Within r2SCAN+rVV10 with HSE06 band edges, a cubic YPt$_{3}$ (110) contact on cubic BeS (110) (remark: this method failed a lab check: a barrier's change between two metals on one substrate) is found to have an electron barrier of 1.70 eV and a hole barrier of 2.38 eV. the cubic Mg$_{2}$Sn (111)/rhombohedral ZnSnF$_{6}$ (01-12) interface was studied in r2SCAN+rVV10, where its work of separation equals 1.07 J/m², its shortest distance across equals 1.83 Å and its interface dipole equals -2.65 eV.